r2SCAN ΔSCF predicts that a hydroxyl's O at interstitial H (charge +1) in amorphous InGaZnO4 (cooled at 270 K/ps) (remark: a learned potential made the glass; some sites include a lasting rearrangement of the glass) has a scatter (1σ) of the core-level O 1s binding-energy shift (over 32 sites) of 0.48 eV.